Computed values

Task: estimate the HSE06 result for ordered Sn₂Se₁.₅S₁.₅ (P2/m, monoclinic) (remark: doubtful: it includes the strain energy of another functional's geometry).
Answer: energy of mixing from Sn2Se3 and Sn2S3 in the R-3m structure 7.573 meV/atom